tetragonal Sm2O2Te (space group I4/mmm, #139) was studied in HSE, where its mean mass of the heavier carrier in HSE06 equals 2.46 mₑ.